{"compound": "gas-phase reaction RuCp2 + SiH(OSiH3)3 → RuHCp + Si(OSiH3)3(cyclo[CHCHCHCHCH])", "system": "second reactant: a molecular model of a hydride; surface modeled: silica", "method": "ωB97X-D3(BJ)", "length of the new ruthenium–hydrogen bond in the first reaction product [Å]": 1.66, "Mayer bond order of the first product's new ruthenium–hydrogen bond": 0.91, "partial atomic charge (Hirshfeld) on Ru in product 1 [e]": 0.30, "r_Si–C (new bond in product 2) [Å]": 1.87, "Mayer bond index for the Si-C bond formed in the second product": 0.98, "Hirshfeld charge of the reaction-site Si atom in the second product [e]": 0.56}
{"compound": "gaseous RuH2F2⁻", "system": "doublet, anion of: difluorodihydridoruthenium", "method": "ωB97X-D3(BJ)", "ruthenium–hydrogen distance (centre to ligand) [Å]": 1.563, "ruthenium–fluorine distance (centre to ligand) [Å]": 1.971, "angle subtended at Ru by two F atoms [deg]": 152, "F–Ru–H angle [deg]": 99, "angle subtended at Ru by two H atoms [deg]": 96}
{"compound": "gaseous RuH(PF3)2⁺", "system": "singlet, cation of: hydridobis(trifluorophosphine)ruthenium", "method": "ωB97X-D3(BJ)", "internuclear separation R(Ru–H) [Å]": 1.534, "ruthenium–phosphorus distance (centre to ligand) [Å]": 2.130, "H–Ru–P angle [deg]": 84, "angle subtended at Ru by two P atoms [deg]": 90}
{"compound": "gaseous RuH(PF3)4⁻", "system": "singlet, anion of: hydridotetrakis(trifluorophosphine)ruthenium", "method": "ωB97X-D3(BJ)", "internuclear separation R(Ru–H) [Å]": 1.645, "shortest center-to-ligand Ru-P distance [Å]": 2.158, "center-to-ligand d_max(Ru–P) [Å]": 2.175, "minimum H-Ru-P angle [deg]": 82, "widest H–Ru–P angle [deg]": 180, "smallest P–Ru–P bond angle [deg]": 98}
{"compound": "gaseous RuH(CO)4⁻", "system": "singlet, anion of: tetracarbonylhydridoruthenium", "method": "ωB97X-D3(BJ)", "internuclear separation R(Ru–H) [Å]": 1.654, "shortest center-to-ligand Ru-C distance [Å]": 1.907, "center-to-ligand d_max(Ru–C) [Å]": 1.918, "smallest C–Ru–C bond angle [deg]": 97, "maximum bond angle θ(C-Ru-C) [deg]": 119, "minimum C-Ru-H angle [deg]": 83}
{"compound": "gaseous RuH(CO)3⁺", "system": "singlet, cation of: tricarbonylhydridoruthenium", "method": "ωB97X-D3(BJ)", "internuclear separation R(Ru–H) [Å]": 1.530, "shortest center-to-ligand Ru-C distance [Å]": 1.847, "center-to-ligand d_max(Ru–C) [Å]": 1.998, "smallest C–Ru–C bond angle [deg]": 90, "maximum bond angle θ(C-Ru-C) [deg]": 172, "minimum C-Ru-H angle [deg]": 85}
{"compound": "gaseous RuHF3⁻", "system": "quartet, anion of: trifluorohydridoruthenium", "method": "ωB97X-D3(BJ)", "internuclear separation R(Ru–H) [Å]": 1.630, "shortest center-to-ligand Ru-F distance [Å]": 1.899, "center-to-ligand d_max(Ru–F) [Å]": 1.981, "smallest F–Ru–F bond angle [deg]": 93, "maximum bond angle θ(F-Ru-F) [deg]": 171, "minimum F-Ru-H angle [deg]": 89}
{"compound": "gaseous RuH(PF3)2", "system": "name: hydridobis(trifluorophosphine)ruthenium", "method": "ωB97X-D3(BJ)", "internuclear separation R(Ru–H) [Å]": 1.547, "ruthenium–phosphorus distance (centre to ligand) [Å]": 2.139, "H–Ru–P angle [deg]": 84, "angle subtended at Ru by two P atoms [deg]": 100}